DFT results

* rutile TiO2 (P42/mnm), Tc on Ti's site, net spin 1 μB at charge +2 and 2 μB at charge +1: r²SCAN (remark: depends on the cell's size; such values missed their lab check) relaxation energy in charge state +2, from the equilibrium geometry of charge state +1 0.71 eV, HR factor, q = +2, starting at the q = +1 geometry 17, effective vibrational quantum ħΩ at charge +2 along the generalized coordinate Q between charge states +2 and +1 33 meV, relaxation energy in charge state +1, from the equilibrium geometry of charge state +2 0.73 eV, HR factor, q = +1, starting at the q = +2 geometry 18, effective vibrational quantum ħΩ at charge +1 along the generalized coordinate Q between charge states +2 and +1 32 meV